Calculated properties

a K2HgCl4·H2O(001) slab (space group Pbam) (HgO-terminated, with 2 Cl beneath, from the bulk band edges) was studied in r²SCAN, where its E_vac − E_VBM equals 7.6 eV.
The Se vacancy in ordered Hg0.5Cd0.5Te0.5Se0.5 (space group R3m) was studied in HSE (remark: further charges may be stable), where its (2+/0) transition level above the valence band equals 0.30 eV and its (2+/0) transition level below the conduction band equals 0.11 eV.